DFT results

Calculations on solid Tm(C17H29)2(BH4) (C17H29 has SMILES CC(C)(C)c1cc(C(C)(C)C)[c-](C(C)(C)C)c1) (molecular crystal, space group C2/c, 2 formula units per primitive cell) with rev-vdW-DF2 yield a mean Tm-C bond length of 2.644 Å, a mean Tm-B bond length of 2.613 Å, a shortest nonbonded H...H distance between molecules of 2.04 Å, a nearest B–H distance between neighboring molecules of 2.84 Å and a nearest C–H distance between neighboring molecules of 2.95 Å.